DFT results

A (010)-oriented surface of Sn2In2Ag5 (space group P-1) (10.2 Å film) was studied in HISS (remark: doubtful), where its density of states within about 0.2 eV of the Fermi level equals 0.266 states/eV per atom. Al2In3Ti3 (space group P-62m) was studied in HSE, where its density of states within about 0.2 eV of the Fermi level equals 0.615 states/eV per atom. AgHf6Sb2 (space group P-62m) was studied in r²SCAN, where its density of states within about 0.2 eV of the Fermi level equals 0.583 states/eV per atom. Within HSE, a (100)-oriented surface of ZnZr2N (space group Cmcm) (4.9 Å film) is found to have a density of states within about 0.2 eV of the Fermi level of 0.732 states/eV per atom. A (11-20)-oriented surface of Zn2MgSr (space group R-3m) (6.9 Å film) was studied in HSE, where its density of states within about 0.2 eV of the Fermi level equals 0.653 states/eV per atom. A (110)-oriented surface of ZnRh5Mg4 (space group P4/mmm) (8.7 Å film) was studied in r²SCAN, where its density of states within about 0.2 eV of the Fermi level equals 0.647 states/eV per atom. A (110)-oriented surface of NbTi (space group I4/mmm) (4.9 Å film) was studied in HSE, where its density of states within about 0.2 eV of the Fermi level equals 1.022 states/eV per atom. Within HSE, the (100) surface of CaRuGa2 (space group Pnma) (11.0 Å film) is found to have a density of states within about 0.2 eV of the Fermi level of 0.310 states/eV per atom.